Cu2In5 (I4/mmm), 8 GPa by PBE → volume 19.4 Å³/atom
CuH4NiO4 (P-1) by rVV10 → volume 8.1 Å³/atom
GaAlP2 (P3m1) by PBE+D3(BJ) → volume 20.2 Å³/atom
MnFePd2 (I-4m2) by PBE → volume 14.3 Å³/atom